First-principles data

formula & symmetry & case & theory & remark & result \\
\hline
Zn adatom on a free-standing GaS monolayer containing a single top-layer S vacancy & - & - & r²SCAN+rVV10 & this method missed its lab check; may not be converged & energy at the top of the pass-through barrier, relative to the atom far from the sheet 1.17 eV; energy change on moving one Zn atom from the bulk to the transition state for crossing the sheet 2.86 eV; E$_{TS}$ for penetration vs. adatom on the pristine sheet 1.29 eV \\
fourth transition state in the aqueous cleavage of the Si-N bond of Si(NHSiH3)3-NH2 (a cluster model of silicon nitride) by HO2⁻ (keeping its O-O bond) & - & 3 further explicit waters, etchant at 1 mol/L, associative path; at this point: Si-N breaks & ωB97M-V/SMD//B3LYP-D4 & - & Si–N(leaving group) Wiberg bond index 0.12; IAO partial charge of the central Si 1.70 e; IAO charge q(N) of the leaving atom -0.82 e \\
β-Ga2O3 (C2/m) with Br on 5.56% of the O sites (3.2×10²¹ cm⁻³) & - & periodic array of neutral dopants, site beside 3 Ga (1 of them tetrahedral), at the undoped r2SCAN lattice & r²SCAN & not checked against measurements; forms that distort the whole host were lower & average linear lattice strain if the cell were allowed to relax 2.086 %; lattice strain along a if the cell were freed 2.453 %; lattice strain along b if the cell were freed 1.806 %; lattice strain normal to a and b if the cell were freed 1.999 %; dopant lattice expansion coefficient β = (Δa/a)/N 6.58 Å3; computed lattice-strain contribution to the doping-induced band gap change -0.503 eV \\
clean Mo(110) surface & - & O atom (in CO; bonded to C, and to 2 Mo of the surface; one of 2 alike) of the adsorbed product of the step Co(C5H5)(CO)* → Co(C5H5)* + CO* (earlier: CoCp(CO)2 dissociates at its bond to CO), surface coverage 0.89 nm⁻² & r²SCAN+rVV10 & the product may have lower forms & r(O-C) 1.27 Å; shortest O–Mo_surf bond distance 2.29 Å; longest O–Mo(surf) bond length 2.38 Å; height above the topmost non-hydrogen atom of the adsorbate-free surface 1.9 Å \\
cubic Sc2O3 & Ia-3 & vacancy of O next to a vacancy of Sc, in its lowest form at each charge & r²SCAN & its two charges lie on unlike sites or axes; not checked against measurements & (1−/2−) thermodynamic transition level above the valence band edge 3.84 eV; pressure coefficient of the (-1/-2) charge transition level with respect to the valence band edge 8 meV/GPa; d(E$_C$ − E$_T$)/dp, -1/-2 level 0 meV/GPa \\
one Ga atom on free-standing graphene with a single C vacancy & - & - & HSE06+rVV10 on r²SCAN+rVV10 geometries & the same calculation in r2SCAN+rVV10 missed its lab check & E$_{ads}$ at the most favorable site, referenced to the isolated atom, positive for binding 4.66 eV; energy at the top of the pass-through barrier, relative to the atom far from the sheet -3.36 eV; energy at the most stable site relative to an adatom on the pristine sheet -3.66 eV; E$_{TS}$ for penetration vs. adatom on the pristine sheet -2.36 eV \\
alpha-alumina & R-3c & $\mathrm{Ru_{Al}}$, spin state with total moment 3 μB for defect charge +2 and 2 μB for defect charge +1 & HSE06 & - & (2+/1+) thermodynamic transition level above the valence band edge 1.41 eV; (2+/1+) thermodynamic transition level below the conduction band edge 6.70 eV \\
aqueous-phase HF attack cleaving the Zr–N linkage of the ZrF$_3$-NHZr(OH)$_3$ cluster representing an oxidized zirconium nitride surface & - & with 3 extra explicit water molecules and 1 M etchant, route where the new group first attaches to the metal & r²SCAN-D4/SMD//B3LYP-D4 & this method missed its lab check; includes the metal's uptake of water; the metal may hold too few waters; forms with a further bridge, which can be much lower, were left out & free energy of the pre-reaction complex with respect to the isolated reactants at 25 °C -150.1 kJ mol⁻¹; Gibbs free energy of the first transition state (Zr-F bond formation) relative to the separated reactants at 25 °C -122.1 kJ mol⁻¹; Gibbs energy with respect to the infinitely separated reactants of the intermediate with the bond intact and a new group other than water coordinated to the metal at 25 °C -203.2 kJ mol⁻¹; Gibbs free energy of TS2 (Zr–N bond cleavage) relative to the separated reactants at 25 °C -146.5 kJ mol⁻¹; G$_{rel}$ of the product complex (25 °C, reference: infinitely separated reactants) -241.0 kJ mol⁻¹ \\
the gas-phase dissociation ZrOF2⁺ → ZrF2 + O⁺ & - & - & ωB97M-V//ωB97X-D3(BJ) & not checked against measurements; a ground state's spin is unsure & ΔE of dissociation at 0 K 10.80 eV \\
the reaction Rh(CH2CHCH2)3(g) + Al(C2H5)3(g) → RhAl(s) + 5/2 CH3CHCH2(g) + 15/4 C2H4(g) & - & - & RPBE//rev-vdW-DF2 & this method missed its lab check, putting depositions too far uphill & ZPE-uncorrected reaction energy (electronic energies only) -1.90 eV; ΔG at 200 °C with each gas at 1 bar -5.23 eV; ΔG at 300 °C with each gas at 1 bar -5.88 eV; ΔG at 400 °C with each gas at 1 bar -6.51 eV \\
GaF$_3$(01-12) + 1 GaF$_3$ unit & - & reaction Ga* + F* + CH4(g) → Ga(CH3)* + HF(g) at the added Ga atom (originally bonded to 6 F), 2.01 nm² surface cell & RPBE//r²SCAN+rVV10 & not checked against measurements & reaction energy ΔE for taking up the ligand 0.37 eV \\
amorphous InGaZnO_x (In/Ga/Zn molar ratio 1/3/2) & - & 12 O atoms (those within 4 Å of the defect) at interstitial H (charge -1; as H on metal; nearest metals Zn at 1.9 Å, In at 1.9 Å, Ga at 2.6 Å, In at 2.8 Å and Zn at 2.8 Å) & r²SCAN & not checked against measurements; a learned potential made the glass; usually not the lowest form at this charge; includes a lasting rearrangement of the glass; without the cell's charged background, about 0.2 eV higher per unit of positive charge & mean O 1s binding energy shift in the initial-state approximation, relative to the same atoms without the defect 0.01 eV \\
orthorhombic Pca2_1 ZrO$_2$:Y (6.25% of cation sites) with compensating vacancies on 1.56% and additional uncompensated vacancies on 3.12% of the O sites & - & fully relaxed, single Zr$_{30}$Y$_2$O$_{61}$ SQS & r²SCAN+rVV10 & - & Y effective coordination number 6.2; d$_{mean}$(Y), bond length 2.278 Å; Zr effective coordination number 6.4; d$_{mean}$(Zr), bond length 2.142 Å; O effective coordination number 3.4; d$_{mean}$(O), bond length 2.147 Å \\
indium arsenide & P6$_3$mc & (0001) I1 intrinsic stacking fault & HSE06 on r²SCAN geometries & not checked against measurements & fault energy per unit area -13.8 mJ/m² \\
a regular Ga-O bond near the interface of Al2O3 on GaN(0001) & - & 0.1 Å into the amorphous Al2O3 from interface 1, the Ga face, (0001), of GaN against Al2O3, total charge 0, reaction: Ga-O + H2 → Ga-H + H-O & r²SCAN+rVV10 & one path at one site in one model; not checked against measurements & activation energy of the forward reaction 0.88 eV; E$_a$,rev 0.22 eV; ΔE = E$_{final}$ − E$_{initial}$ 0.66 eV \\
single interstitial Mo atom in a-W$_2$N & - & relaxation started from the biggest holes in the network, averaged over sites & r²SCAN & this method missed its lab check; a learned potential made the glass; the glass settled further at some sites; some hops end in hardly any well; single hops understate the barrier to diffusion & min E$_m$ (single hop) 1.17 eV; saddle-point solution energy of the lowest-barrier hop vs. bulk Mo 1.79 eV \\
a-HfO$_2$ surface, OH coverage 6.7 nm⁻² & - & etch step *Hf + *OH + HF(g) + H2O(g) → *Hf-F + H2O(g) + H2O(g) (HF turning OH into H2O, with H2O as the proton's relay), 1.19 nm² surface cell & HSE06-D3(BJ)//r²SCAN+rVV10 & not checked against measurements; a better way to the gas may need less; one patch of a glass that a learned potential made & co-desorption energy of the two gaseous products 1.08 eV \\
C segregant at the N-terminated Mo(110)/WC-type TaN(0001) coincidence interface & - & one impurity atom per 1.05 nm², near-coincidence match of 15:14 surface cells, in-plane rotation 0.4°, misfit accommodated by straining TaN 1.4% and -0.7% & r²SCAN & not checked against measurements; an idealized interface, with no sites tried inside the TaN & segregation energy from interstitial solution in bulk molybdenum to the energetically most favourable site (negative if bound) -2.09 eV \\
WS$_2$ (2H polytype, P63/mmc) containing 3.7×10²⁰ As atoms per cm³ on 1% of its S lattice sites & - & neutral dopants periodically arranged in the layered bulk, cell fixed to the undoped r2SCAN+rVV10 one, spin-orbit interaction omitted & LAK on r²SCAN+rVV10 geometries & not checked against measurements & number of free holes per dopant atom 1 \\
amorphous indium-gallium oxide (1:2 In:Ga) & - & O atom (bonded to 1 In and 2 Ga; 3.46 Å from the defect) at interstitial H (charge +1; as a hydroxyl; nearest metals Ga at 2.4 Å, In at 2.5 Å, Ga at 2.6 Å, In at 2.7 Å and Ga at 2.8 Å) & LAK on r²SCAN geometries & such values missed their lab check; a learned potential made the glass & ¹⁷O QCC (C_Q) 2.99 MHz \\
AsH$_3$ adsorbed on the clean anatase TiO$_2$(101) surface & - & non-dissociative adsorption, θ = 0.86 nm⁻² & r²SCAN+rVV10 & - & E$_{def}$,surf 0.08 eV; deformation energy of the adsorbate 0.04 eV; interaction energy of adsorbate and substrate frozen in their adsorbed geometries -0.69 eV; nonlocal vdW term of the adsorption energy -0.18 eV; adsorption-induced change in zero-point energy 0.05 eV; harmonic wavenumber of the highest-frequency adsorbate mode 2277 1/cm \\
a stack of amorphous SiO2 between Pt(111) electrodes & - & interface 1 & r²SCAN & one small model of the interface; the same calculation in HSE06 failed its lab check & Φ$_{Bn}$ = E$_C$(oxide) − E$_F$(metal) 3.50 eV \\
sinoite (disilicon dinitride oxide) & - & $\mathrm{Sc_{Si}}$ & HSE06 & a lower state may be missing; not checked against measurements & emission FWHM at 300 K for electron capture in charge state 0 0.78 eV \\
Sr-doped polar orthorhombic HfO$_2$ (Pca2₁) with Sr on 3.12% of cation sites and charge-compensating vacancies on 1.56% of O sites & - & (111) film, 0% epitaxial strain, one Hf$_{31}$SrO$_{63}$ SQS supercell & r²SCAN & not checked against measurements & a-axis lattice parameter 5.259 Å; unit-cell dimension along the b axis 5.036 Å; lattice parameter c 5.082 Å \\
F_N defect in a freestanding h-BN monolayer & - & - & HSE06 & depends on the cell's size; a lower bound, as the guest's own compounds aren't counted; not checked against measurements & neutral defect formation energy (B-rich, F from F$_2$ gas) -0.49 eV; neutral defect formation energy (N-rich, F from F$_2$ gas) 2.18 eV \\
gaseous IrF3(NH2)⁺ & - & triplet, cation of: amidotrifluoroiridium & ωB97X-D3(BJ) & a ground state's spin is unsure & energy of zero-point vibrations 0.898 eV; smallest harmonic wavenumber 84 1/cm; largest harmonic wavenumber 3507 1/cm \\
3C-SiC (F-43m) at a substitutional Bi doping level of 4.5×10²⁰/cm³ (0.926% of Si sites) & - & periodic dopants in charge state q = 0, undoped lattice parameters from r2SCAN, w/o SOC & LAK on r²SCAN geometries & not checked against measurements & height of the Fermi level above the conduction band bottom 0.293 eV \\
Si(100)-(2×1), with one H on each dimer atom & - & etch step (*O)2(*SiH)SiF + HF(g) + H2O(g) → (*O)2SiF2 + *SiH2 + H2O(g) (HF breaking the Si-Si dimer bond, with H2O as the proton's relay; O inserted in two of its back bonds), 1.18 nm² cell & HSE06-D3(BJ)//r²SCAN+rVV10 & not checked against measurements & total adsorption energy of both molecules before reaction, negative if bound -0.73 eV; reaction energy at infinite separation of both reactants and products -1.78 eV; reaction energy from the separated reactants to the adsorbed products, before desorption -1.97 eV; desorption energy of the gaseous reaction product 0.19 eV \\
Mo native oxide, modeled as a-MoO$_3$ with 4.1 OH/nm² & - & Mo(CO)6 adsorbed, 1.46 nm² supercell & r²SCAN+rVV10 & not checked against measurements; one patch of a glass that a learned potential made & ΔE$_{ads}$ for the molecularly adsorbed state (negative = stable) -0.72 eV \\
amorphous In-Ga-Zn oxide (In:Ga:Zn = 5:1:3) & - & O atom (bonded to 2 In and 1 Ga; 3.28 Å from the defect) at an O vacancy (charge 0; the missing O was bonded to 3 In and 1 Zn; nearest metals In at 1.7 Å, In at 1.9 Å, Zn at 2.2 Å, In at 2.7 Å and In at 3.5 Å) & LAK on r²SCAN geometries & such values missed their lab check; a learned potential made the glass & ¹⁷O QCC (C_Q) 4.69 MHz \\
W(C$_2$H$_4$)Br/W(110) adsorption system & - & - & rev-vdW-DF2 & - & adsorbate net charge from Bader charge analysis -0.94 e; work function change upon adsorption at one adsorbate per 1.14 nm² -0.63 eV; highest adsorbate normal-mode frequency (harmonic approximation) 2894 1/cm \\
β-Ga$_2$O$_3$:Sn (C2/m, [Sn] = 9.5×10²⁰ cm⁻³, on 2.5% of Ga sites) & - & periodically repeated neutral dopants, site with 6 O neighbors, r2SCAN lattice constants of the pristine host, no SOC & HSE06 on r²SCAN geometries & not checked against measurements & E$_F$ − E$_{CBM}$ of the pure host at equal electron concentration with a homogeneous compensating background charge 1.071 eV \\